r2SCAN+rVV10 predicts that the band of the O-H stretch of weakly hydrogen-bonded OH bonded to Si (one mode per cell) at the reacting site before the step O-HfCl3* + iPrOH → O-HfCl2(OiPr)* + HCl (earlier: HfCl4 binds at O-H and loses Cl as HCl) on (101)-oriented alpha-cristobalite SiO2 with 4.9 Q3 Si-OH surface sites per nm² (computational cell 1.6 nm² in area) (remark: such values missed their lab check in r2SCAN+rVV10) has a vibrational frequency in the harmonic approximation of 3783 cm-1 and a harmonic frequency of the deuterated isotopologue (D replacing H) of 2756 cm-1.
ωB97M-V//r2SCAN+rVV10 gives HI adsorbed on bare monoclinic ZrO2(-111) (coverage 0.75 per nm², reacted: split into I (on Zr) and H (on O), 1 I-H bond opened) (remark: not checked against measurements; other products may be lower) an E_ads for reactive adsorption from the gas phase (negative if exothermic) of -2.32 eV.
r2SCAN predicts that the Al–N complex (Al(Mg)–N(O)) in B1 MgO (charge 0, atom: Al with 1 N at 1.90 Å and 5 O at 2.02 to 2.06 Å, part of the defect) has a QTAIM atomic charge of Al in the ground state of 2.48 e.
rev-vdW-DF2//r2SCAN+rVV10 gives the etch step (*Ge)3GeBr + Br2(g) → (*Ge)2GeBr2 + *GeBr (Br2 breaking the Ge-Ge back bond) on H-terminated Ge(111) with one H per top-layer Ge atom (periodic surface cell, 1.25 nm² in area) (remark: not checked against measurements; a ligand bridges two atoms, which the equation doesn't show; other bonds change too) a reaction energy from the separated reactants to the product of 0.09 eV.
r2SCAN+rVV10 predicts that wurtzite Zn0.67Mg0.33O with Na on 8.33% of the cation sites and compensating vacancies on 4.17% of the O sites (σ = 0, single SQS configuration, Zn28Mg16Na4O46) has a unit-cell volume per cation site of 23.98 Å³, an axial ratio c/a of 1.583 and an average internal cell parameter u, in units of c of 0.3902.
LAK on r2SCAN geometries predicts that a Ga atom (neighbours O at 1.80, 1.85 and 1.90 Å; H at 1.66 Å; nearest metal Ga at 3.07 Å; 1.66 Å from the defect) at an O vacancy holding one H (charge +1; as H on metal; the missing O was bonded to 1 In and 2 Ga; nearest metals Ga at 1.7 Å, In at 2.2 Å, Ga at 2.4 Å, In at 3.2 Å and Ga at 3.6 Å) in amorphous indium-gallium oxide (1:2 In:Ga) (remark: such values missed their lab check; a learned potential made the glass) has a ⁷¹Ga quadrupole coupling constant (C_Q) of -18.5 MHz and an EFG asymmetry parameter η of 0.73.
RPBE//r2SCAN+rVV10 predicts that the reaction O-H* + O-SiH(NMe2)2* → (O)2SiH(NMe2)* + HNMe2 (later ligand exchange; following O-H* + SiH(NMe2)3 → O-SiH(NMe2)2* + HNMe2; the grafted Si is bonded to one O of the surface) on amorphous InGaZnO4 with 6.9×10¹⁴ OH/cm² (slab model with a 1.16 nm² lateral cell) (remark: r2SCAN+rVV10 missed its lab check on barriers; may be largely strain; one patch of a glass that a learned potential made) has a reaction barrier, largest energy increase from a minimum to a saddle of 1.43 eV and a reverse reaction barrier, largest minimum-to-saddle-point rise of 0.86 eV.
DD-PBE0 on HSE06 geometries predicts that Hf on Al's site next to interstitial O in alpha-Al2O3 (R-3c) (charge +2, spin 1/2, about C1 symmetry, nucleus: O with 1 O at 1.35 Å, 1 Al at 1.78 Å and 1 Hf at 2.45 Å, part of the defect and with the most spin) (remark: the sign means little, as η is near 1) has an electric quadrupole interaction constant eQV_zz/h of O-17 of -13.7 MHz.
r2SCAN gives H_i in the interfacial region of Al2O3 on Ge(001) (2.2 Å into the Ge from interface 2, the lower (001) face of Ge against Al2O3, bonded to 1 O at charge +1, bonded to 1 Ge at charge -1) (remark: one site in one model; one charge is only metastable; its depth differs with its charge; the same calculation in HSE06 missed its lab check) a thermodynamic transition level ε(+1/0) relative to the Ge valence band maximum of 1.23 eV and a thermodynamic transition level ε(+1/-1) relative to the Ge valence band maximum of 0.69 eV.
rev-vdW-DF2 on r2SCAN+rVV10 geometries gives one NH3 molecule in GeS2 in the amorphous state (guest in the most stable position of one cell, its centre 2.14 Å from the nearest atom of the empty glass, nearest guest–host pair N–Ge at 1.99 Å) (remark: not checked against measurements; a learned potential made the glass; bonds of the glass change) a gas insertion energy E_ins (w.r.t. the free gas, negative for binding) of -0.82 eV.
harmonic transition-state theory on rev-vdW-DF2 gives AlH(CH3)2* → Al(CH3)2* + H* on Cl-precovered Al/Sc-terminated Al3Sc(111) (8.6 Cl/nm²) (slab area 1.16 × 10⁻¹⁴ cm² per cell) (remark: this method missed its lab check on clean surfaces' barriers; the saddle has no imaginary mode on a rigid slab; the layer rearranges into a higher form than its reference, and a lower one may exist) a base-10 logarithm of the forward reaction rate constant in s⁻¹ at 200 °C of 12.2, a base-10 logarithm of the forward reaction rate constant in s⁻¹ at 300 °C of 12.3 and a base-10 logarithm of the forward reaction rate constant in s⁻¹ at 400 °C of 12.3.
RPBE on r2SCAN geometries gives K on Al's site in RuAl (Pm-3m) (rich limits set by the pure elements or spontaneous vacancies, ignoring other compounds) (remark: not checked against measurements) a heat of solution of bulk potassium at the Ru-rich limit of 6.75 eV and a heat of solution of bulk potassium at the Al-rich limit of 8.02 eV.
transition-state theory with Eckart tunneling on PBE0-D3(BJ)//ωB97X-D3(BJ) gives IrF6 + CH3CH2OH → Ir(CH3CH2O)F5 + HF (gas-phase protonolysis) (remark: the same calculation in ωB97M-V missed its lab check on rates; strong spin-orbit coupling is left out) a log10(k∞/cm³ molecule⁻¹ s⁻¹) at 100 °C of -26.5, a log10(k∞/cm³ molecule⁻¹ s⁻¹) at 200 °C of -23.6, a log10(k∞/cm³ molecule⁻¹ s⁻¹) at 300 °C of -21.6 and a log10(k∞/cm³ molecule⁻¹ s⁻¹) at 400 °C of -20.2.
r2SCAN on r2SCAN+rVV10 geometries gives the reaction Si-H + HBr → Si-Br + H2 of one molecule with one Si-H bond in a-Si:H (10% H, H12Si108 cell) (one 1.5-Å bond chosen because its product lies low, the Si under attack bonded to 1 H and 3 Si, the departing H to 1 Si) (remark: barely checked against measurements; a learned potential made the glass; probably about 0.2 eV too low, to judge by coupled cluster on molecules) an Ea (from the molecule's lowest state next to the bond) of 0.69 eV.
HSE06-D3(BJ)//r2SCAN+rVV10 gives the reaction YCl3* + CH3CN(g) → YCl3(CH3CN)* at a top Y atom (originally bonded to 5 O) on clean bixbyite Y2O3(111) (periodic surface cell, 1.94 nm² in area) (remark: not checked against measurements; a state may be metastable) a reaction energy of the ligand's uptake of 0.01 eV.
binary-encounter-Bethe (BEB) theory on G0W0 levels//ωB97X-D3(BJ) predicts that gaseous Sc(MeCp)2 (name: bis(methylcyclopentadienyl)scandium) (remark: not checked against measurements) has an ionization rate constant Kiz for Maxwellian electrons at Te = 2 eV of 3.2e-15 m³/s, an ionization rate constant Kiz for Maxwellian electrons at Te = 3 eV of 1.5e-14 m³/s, an ionization rate constant Kiz for Maxwellian electrons at Te = 5 eV of 6.7e-14 m³/s and an ionization rate constant Kiz for Maxwellian electrons at Te = 10 eV of 2.8e-13 m³/s.
r2SCAN predicts that diffusion of Br along the Σ11 (113)[1-10] symmetric tilt GB in fcc Rh (remark: this method missed its lab check) has an energy of Br in the substitutional position above its ground-state configuration there of 0.00 eV, an energy of the Br_Rh–V_Rh pair relative to the most stable Br state there of 0.39 eV and a relative energy of the Br interstitial or interstitialcy, referenced to the most stable Br state there of 2.72 eV.
PBEsol predicts that a single Bi adatom on Pd(111) (remark: the same calculation in r2SCAN+rVV10 missed its lab check on barriers) has a hopping barrier along the easiest diffusion direction of 0.119 eV.
r2SCAN on r2SCAN+rVV10 geometries predicts that a free-standing (111) film of 6 cation layers cut from polar orthorhombic (Pca21) Hf0.5Zr0.5O2 (polar axis c, Hf and Zr in alternate planes, 1×2 cell, with 2 × (OH⁻ added on the positive face and H⁺ added on the negative face), doped with 2 La for Hf and 1 O vacancy per 91 Å² cell, dopants in the outermost cation layer at the polarization's negative face) (remark: not checked against measurements; includes a lasting rearrangement of the host) has an energy to incorporate lanthanum from hexagonal La2O3 while expelling monoclinic HfO2 of -1.039 eV per La.
r2SCAN+rVV10 with HSE06 band edges predicts that a B substitutional on Sb in Al2AsSb (P-4m2) (alloy with ordered site occupancies) (remark: not converged with the cell's size; spin-orbit coupling matters here, and is left out) has a (2−/−) double acceptor level above the valence band of 0.63 eV and a (2−/−) double acceptor level below the conduction band of 0.70 eV.
rev-vdW-DF2//r2SCAN+rVV10 gives the reaction CH3* + H* → CH4(g) (recombinative desorption) at two neighbouring top atoms (Ge-CH3 and Sn-H) on otherwise hydrogen-covered germanium (111) surface (slab model with a 1.25 nm² lateral cell) (remark: r2SCAN+rVV10 missed its lab check on barriers) an activation energy barrier (Ea) of 1.98 eV and an Ea,rev (from adsorbed products) of 1.67 eV.
r2SCAN gives a Ga atom (bonded to 4 O; 3.26 Å from the defect) at an O vacancy holding two H (charge +2; as one H on metal and a hydroxyl; the missing O was bonded to 1 In, 1 Ga and 1 Zn; nearest metals Zn at 1.9 Å, Ga at 2.1 Å, In at 2.9 Å, Ga at 3.3 Å and Ga at 3.3 Å) in non-crystalline In–Ga–Zn oxide with [In]:[Ga]:[Zn] = 1:2:1 (remark: not checked against measurements; a learned potential made the glass; without the cell's charged background, about 0.2 eV higher per unit of positive charge; with the core hole its sign may differ) a Ga 1s binding energy shift without final-state effects, relative to the Ga average in the defect-free film of -0.05 eV and a Ga 1s BE shift (initial state only, same atom, defective minus pristine) of -0.06 eV.
r2SCAN+rVV10 gives one F atom on free-standing graphene with a 21.8° tilt boundary of pentagons and heptagons (remark: r2SCAN+rVV10 missed the one such barrier measured; bonds of the sheet break open) an energy of the penetration transition state with respect to the isolated atom of 3.08 eV, a transition-state energy for crossing the sheet vs. ½ F2 of 3.92 eV and an energy relative to an adatom on the pristine sheet, at the transition state for passing through of 4.59 eV.
LC-ωPBE-D3(BJ)/SMD//B3LYP-D4 predicts that the aqueous cleavage of the Ge-O bond of Ge(SiH3)3-OH (a cluster model of SiGe) by acid hydrolysis with H3O⁺ (3 further explicit waters, etchant at 1 mol/L, associative path) (remark: this method missed its lab check; a structure keeps a stray imaginary mode) has a free energy of the adduct intermediate relative to the isolated reactants at 25 °C of 19.2 kJ/mol.